DFT results

DFT-PBEsol run on ZrSi2 (zirconium disilicide) (No. 63), carbon atoms randomly occupying silicon lattice sites, Si-site fraction 9%, overall site fraction 5.9/100 finished: shortest distance from C to the nearest C = 2.61 Å, shortest distance from C to the nearest Zr = 2.17 Å, shortest distance from C to the nearest Si = 1.88 Å, shortest distance from Zr to the nearest Zr = 3.17 Å, shortest distance from Zr to the nearest Si = 2.59 Å, shortest distance from Si to the nearest Si = 2.35 Å
DFT-PBEsol run on CoSi (cobalt monosilicide) (No. 198), randomly distributed C interstitials, concentration of 3.1 per 100 lattice sites, magnetic moments initialized parallel (remark: the interstitials may not be on their most stable site) finished: shortest distance from C to the nearest C = 2.43 Å, shortest distance from C to the nearest Co = 1.82 Å, shortest distance from C to the nearest Si = 1.84 Å, shortest distance from Co to the nearest Co = 2.41 Å, shortest distance from Co to the nearest Si = 2.19 Å, shortest distance from Si to the nearest Si = 2.53 Å